DFT results

low-density non-crystalline InGaZnO4 (mass density 5.53 g/cm³), O atom (bonded to 1 In, 1 Ga and 1 Zn; 2.76 Å from the defect) at an O vacancy holding one H (charge -1; as H on metal; the missing O was bonded to 3 In and 1 Ga; nearest metals Ga at 1.9 Å, In at 2.6 Å, In at 2.7 Å, In at 3.1 Å and Ga at 3.2 Å)
functional: HSE06 on r²SCAN geometries
remark: such values missed their lab check; a learned potential made the glass; metals trap two of the electrons, and in HSE06 such forms are almost never as stable as charge +1; includes a lasting rearrangement of the glass
¹⁷O quadrupolar coupling constant C_Q: 4.65 MHz